Computed values

Formula, Case, Theory, Remark, Initial-state In 1s core-level shift (CLS) from the mean In binding energy in the defect-free film [eV], Initial-state In 1s core-level shift (CLS) from the same atom's binding energy in the pristine structure [eV]
"InGaZnO4 (amorphous, low density, 4.75 g/cm³)", "In atom (neighbours O at 1.99, 2.02, 2.15 and 2.24 Å; nearest metal Ga at 2.90 Å; 2.22 Å from the defect) at an O vacancy (charge +2; the missing O was bonded to 2 In and 1 Ga; nearest metals In at 2.2 Å, Ga at 2.3 Å, Zn at 2.8 Å and In at 3.3 Å)", DFT-r2SCAN, "not checked against measurements; a learned potential made the glass; includes a lasting rearrangement of the glass; without the cell's charged background, about 0.2 eV higher per unit of positive charge; with the core hole its sign may differ", 0.80, 0.88